compound; symmetry; theory; formation energy [eV per atom]
orthorhombic ordered Ga0.5Al0.5I2; Pnna; r²SCAN; -0.65
Ba2SiO3(CN2); P-62m; PBE0; -2.11
rhombohedral magnesium iron iridium oxide Mg2FeIrO6; R3; r²SCAN; -1.87
trigonal Al2Ti5N8H2; P-3m1; r²SCAN; -1.54